DFT results

compound & case & method & remark & result \\
\hline
a-Si$_{3}$N$_{4}$ with 4.3 F/nm² and 4.3 NH/nm² & reaction MoF6 → MoF5* + F* (opening one of the surface's Si-N bonds), cell footprint 1.16 nm², gas pressure set to 10 Pa & transition-state theory on rev-vdW-DF2//r2SCAN+rVV10 & this method missed its lab check on sticking probabilities; a higher saddle may lie on the way; its edge-sharing tetrahedra may be unusually reactive; no saddle was found; one patch of a glass that a learned potential made; the product can fall back, so it assumes a further step that takes 1 s; the slab has a lower form & log10 of the site-normalised net rate (s⁻¹) at 150 °C, parallel reactions not considered -2.4; log10 of the site-normalised net rate (s⁻¹) at 250 °C, parallel reactions not considered -4.3; log10 of the site-normalised net rate (s⁻¹) at 350 °C, parallel reactions not considered -5.6; log10 of the site-normalised net rate (s⁻¹) at 450 °C, parallel reactions not considered -6.5 \\
hydroxylated m-ZrO$_{2}$($\bar{1}$11), bridging OH coverage 4.5 nm⁻² & reaction O-H* + MoO2Cl2 → O-MoOCl2(OH)*, cell footprint 1.33 nm², gas pressure set to 10 Pa & transition-state theory on ωB97M-V//r2SCAN+rVV10 & r2SCAN+rVV10 missed its lab check on sticking probabilities; includes a rearrangement of the surface; the product can fall back, so it assumes a further step that takes 1 s; with estimated vibrations & log10 of the site-normalised net rate (s⁻¹) at 150 °C, parallel reactions not considered -4.4; log10 of the site-normalised net rate (s⁻¹) at 250 °C, parallel reactions not considered -1.5; log10 of the site-normalised net rate (s⁻¹) at 350 °C, parallel reactions not considered -1.2; log10 of the site-normalised net rate (s⁻¹) at 450 °C, parallel reactions not considered -1.1 \\
amorphous Ta$_{2}$O$_{5}$ surface bearing 4.7 OH groups per nm² & reaction Ru(tmm)(CO)3 → Ru(tmm)(CO)2* + CO (Ru(tmm)(CO)3 = tricarbonyl(trimethylenemethane)ruthenium) at a full inhibitor layer of (dimethylamino)trimethylsilane (bound by SiMe3(NMe2) + H* → SiC3H9* + C2H7N; 3.9 per nm²), cell footprint 1.27 nm², gas pressure set to 10 Pa & transition-state theory on optB88-vdW//r2SCAN+rVV10 & not checked against measurements; from a constrained structure, not a true saddle; one patch of a glass that a learned potential made; the final products' energy is unknown; the slab has a lower form; with estimated vibrations & log10 of the site-normalised net rate (s⁻¹) at 150 °C, parallel reactions not considered -66.4; log10 of the site-normalised net rate (s⁻¹) at 250 °C, parallel reactions not considered -53.9; log10 of the site-normalised net rate (s⁻¹) at 350 °C, parallel reactions not considered -45.4 \\
native cobalt oxide, modelled as wurtzite CoO(0001) with 5.7 bridging OH/nm² & reaction O-H* + Ru(EtCp)2 → O-Ru(EtCp)* + EtCpH (Ru(EtCp)2 = bis(ethylcyclopentadienyl)ruthenium) at a full inhibitor layer of aniline (bound by aniline + OH* → C6H6N* + H2O; 3.6 per nm²), cell footprint 1.40 nm², gas pressure set to 10 Pa & transition-state theory on optB88-vdW//r2SCAN+rVV10 & not checked against measurements; a higher saddle may lie on the way; an unconfirmed saddle; other bonds change too; this method nearly closes the oxide's gap; with estimated vibrations & log10 of the site-normalised net rate (s⁻¹) at 150 °C, parallel reactions not considered -24.5; log10 of the site-normalised net rate (s⁻¹) at 250 °C, parallel reactions not considered -20.0; log10 of the site-normalised net rate (s⁻¹) at 350 °C, parallel reactions not considered -17.0 \\